β-Ga2O3 (C2/m) with I on 2.78% of the O sites (1.6×10²¹ cm⁻³), periodic array of neutral dopants, site beside 3 Ga (1 of them tetrahedral), at the undoped r2SCAN lattice, no spin-orbit coupling by TASK on r²SCAN geometries (remark: not checked against measurements; forms that distort the whole host were lower; the valence band edge is ill-defined) → theoretical mean energy of the I p level in the gap (above the valence band edge) 0.59 eV, theoretical bottom of the I p level in the gap (above the valence band edge) 0.20 eV, theoretical top of the I p level in the gap (above the valence band edge) 0.89 eV, I p gap-state occupancy 100 %, share on I of the I p level in the gap 38 %